Computed values

| Crystal | Case | Theory | Remark | Mean Bader charge of the cations in cation layer 1 from the face the polarization points toward [e] | Mean Bader charge of the cations in cation layer 2 from the face the polarization points toward [e] | Mean Bader charge of the cations in cation layer 3 from the face the polarization points toward [e] | Mean Bader charge of the cations in cation layer 4 from the face the polarization points toward [e] | Mean Bader charge of the cations in cation layer 5 from the face the polarization points toward [e] | Mean Bader charge of the cations in cation layer 6 from the face the polarization points toward [e] |
|---|---|---|---|---|---|---|---|---|---|
| freestanding (011)-oriented Hf0.5Zr0.5O2 thin film 8 cation layers thick, cut from the ferroelectric orthorhombic Pca2_1 phase | polar axis c, Hf and Zr in alternate planes, with 1 × (O added as a peroxide) on each face per 37 Å² cell, faces named by its polarization as cut | r2SCAN+rVV10 | not checked against measurements; the film left that phase as it relaxed, and what it became depends on the search | 2.61 | 2.65 | 2.65 | 2.66 | 2.66 | 2.65 |